Simulation summary

Boltzmann equation in r²SCAN+U gives Sr2CuTeO6 (space group I4/m, no. 87) a share of the lattice thermal conductivity that is tunnelling between modes at 300 K by the Boltzmann equation in r2SCAN+U of 12.65 % and a mean width of the phonons, as a share of their frequency, at 300 K by the Boltzmann equation in r2SCAN+U of 4.01 %.
Boltzmann equation in r²SCAN+U predicts that La2NiTiO6 (space group P2_1/c, no. 14) has a share of the lattice thermal conductivity that is tunnelling between modes at 300 K by the Boltzmann equation in r2SCAN+U of 10.61 % and a mean width of the phonons, as a share of their frequency, at 300 K by the Boltzmann equation in r2SCAN+U of 2.92 %.
Boltzmann equation in r²SCAN+U predicts that SrV2(PO4)2F2 (space group P1) has a share of the lattice thermal conductivity that is tunnelling between modes at 300 K by the Boltzmann equation in r2SCAN+U of 11.18 % and a mean width of the phonons, as a share of their frequency, at 300 K by the Boltzmann equation in r2SCAN+U of 2.03 %.
Boltzmann equation in r²SCAN+U predicts that ZnCo2O4 (space group Fd-3m) has a share of the lattice thermal conductivity that is tunnelling between modes at 300 K by the Boltzmann equation in r2SCAN+U of 1.13 %, a ratio of the best direction's lattice thermal conductivity to the worst's at 300 K by the Boltzmann equation in r2SCAN+U of 1.00, a lattice thermal conductivity in its worst direction at 300 K by the Boltzmann equation in r2SCAN+U of 61.66 W/(m K), a mean width of the phonons, as a share of their frequency, at 300 K by the Boltzmann equation in r2SCAN+U of 0.31 % and a mean lattice thermal conductivity in r2SCAN+U at 300 K of 61.7 W/(m K).